At the SOGGA level, TiPt2Ni2Si3 [P2, monoclinic] (remark: doubtful: it includes the strain energy of another functional's geometry) shows an energy of mixing from Ni4TiSi3 and Pt4TiSi3 in the Cmm2 structure of 2.198 meV/atom.